Calculations on monoclinic AlGa$_3$InSb$_5$ [Cm] with PET-MAD-S 1.6 (machine-learned potential) yield a formation enthalpy of -0.2 eV/atom.

Calculations on TiInBr6 [R-3] with mBEEF (remark: doubtful: it includes the strain energy of another functional's geometry) yield a formation enthalpy of -1.1 eV/atom.

With HSE06, we obtain for monoclinic AsCa$_3$Hg$_2$P$_3$ [Cm] a formation enthalpy of -0.7 eV/atom.

Calculations on monoclinic La$_4$P$_2$SeV [P2/m] with LDA (remark: not the ground state; doubtful: it includes the strain energy of another functional's geometry) yield a formation enthalpy of -0.9 eV/atom.

Calculations on Mg3Hg4Se7 [R3m] (R3m order with 29% unlike pairs) with r2SCAN+D3(BJ) yield a formation enthalpy of -0.8 eV/atom.

Calculations on Li3AgF6 [R3] with r2SCAN (remark: doubtful: a missing or small moment may come from starting with too little spin, or none) yield a formation enthalpy of -2.3 eV/atom.

With rVV10, we obtain for Mg2Pb4I11Br [Pm] a formation enthalpy of -1.1 eV/atom.

Calculations on rhombohedral Pb$_5$S$_2$Te$_3$ [R$\bar{3}$m] with SOGGA (remark: doubtful: it includes the strain energy of another functional's geometry) yield a formation enthalpy of -0.4 eV/atom.

Calculations on monoclinic Al$_5$MoNiTi [P2] with MS-PBEl (remark: doubtful: it includes the strain energy of another functional's geometry) yield a formation enthalpy of -0.3 eV/atom.

Calculations on tetragonal BCaGe$_2$Ru$_2$ [P4/mmm] with HSE06 (remark: doubtful: it includes the strain energy of another functional's geometry) yield a formation enthalpy of -0.6 eV/atom.

Calculations on triclinic S$_3$SeSi$_2$ [P$\bar{1}$] (ordered, space group P$\bar{1}$, 50% unlike pairs) with rev-vdW-DF2 yield a formation enthalpy of -0.6 eV/atom.

With MACE-MPA-0 (machine-learned potential), we obtain for orthorhombic Ag$_4$BaSe$_3$ [Cmcm] a formation enthalpy of -0.6 eV/atom.

Calculations on rhombohedral Hf$_5$W$_2$ [R$\bar{3}$m] with PET-MAD-S 1.6 (machine-learned potential) yield a formation enthalpy of 0.2 eV/atom.

With PET-MAD-S 1.6 (machine-learned potential), we obtain for tetragonal Ag$_3$InY$_4$ [P4/mmm] a formation enthalpy of -0.4 eV/atom.

Calculations on monoclinic Au$_2$HgS$_3$SeSi [Cm] with MACE-MPA-0 (machine-learned potential) (remark: doubtful: it relaxed to a cell whose proportions differ from the given one's by over 8%) yield a formation enthalpy of -0.2 eV/atom.

With PBEsol, we obtain for monoclinic CsH$_3$O$_{10}$S$_2$Zn$_2$ [C2/m] a formation enthalpy of -1.5 eV/atom.